{"formula": "YScFe2CGe2", "sg": "Cm", "case": "neutral Y self-interstitial, supercell of 28 atoms", "xc": "r²SCAN", "electronic density of states near the Fermi level (within about 0.4 eV) [states/eV per atom]": 0.529}
{"formula": "Zr3Cu4Ge2", "sg": "P31m", "xc": "r²SCAN", "electronic density of states near the Fermi level (within about 0.4 eV) [states/eV per atom]": 0.355}
{"formula": "Y3Sb2S", "sg": "P-3m1", "case": "Sn substitutional on Sb, substituted fraction x = 1/8", "xc": "GGA-PBEsol", "electronic density of states near the Fermi level (within about 0.4 eV) [states/eV per atom]": 0.308}
{"formula": "Ca2Ta2Ni11Pd", "sg": "I4/mmm", "xc": "MACE-MPA-0 (machine-learned potential)", "transverse sound velocity v_t of the polycrystalline aggregate [km/s]": 2.503, "Debye temperature from elastic wave velocities [K]": 348.9}